We ran r²SCAN+rVV10 on tetragonal AgAlSe<sub>2</sub>(101)/hexagonal MoTe<sub>2</sub>(0001) and found that its work of separation (WoS) is 0.267 J m⁻², its shortest nearest-neighbor distance across the interface is 3.02 angstrom and its interface dipole Δ is 0.339 eV.